* ZrN in Fm$\bar{3}$m, one O atom captured by the N monovacancy: PBEsol on rescaled r²SCAN geometries (remark: not checked against measurements) log10 of the vacancy-to-host-atom ratio at which half of the oxygen is trapped at 100 °C -60.0, log10 of the vacancy-to-host-atom ratio at which half of the oxygen is trapped at 400 °C -33.5, log10 of the vacancy-to-host-atom ratio at which half of the oxygen is trapped at 800 °C -21.3
* NbSi$_2$ in P6$_2$22, one O atom captured by the Si monovacancy: r²SCAN+rVV10 on rescaled r²SCAN geometries (remark: not checked against measurements) log10 of the vacancy-to-host-atom ratio at which half of the oxygen is trapped at 100 °C -23.4, log10 of the vacancy-to-host-atom ratio at which half of the oxygen is trapped at 400 °C -13.2, log10 of the vacancy-to-host-atom ratio at which half of the oxygen is trapped at 800 °C -8.5
* HfB$_2$ in P6/mmm, one O atom captured by the B monovacancy: PBEsol on rescaled r²SCAN geometries (remark: not checked against measurements) log10 of the vacancy-to-host-atom ratio at which half of the oxygen is trapped at 100 °C -42.2, log10 of the vacancy-to-host-atom ratio at which half of the oxygen is trapped at 400 °C -23.7, log10 of the vacancy-to-host-atom ratio at which half of the oxygen is trapped at 800 °C -15.2
* VSi2 in P6222, O trapped at a vacancy of V: RPBE on rescaled r²SCAN geometries (remark: not checked against measurements) log10 of the vacancy-to-host-atom ratio at which half of the oxygen is trapped at 100 °C -24.5, log10 of the vacancy-to-host-atom ratio at which half of the oxygen is trapped at 400 °C -13.8, log10 of the vacancy-to-host-atom ratio at which half of the oxygen is trapped at 800 °C -8.9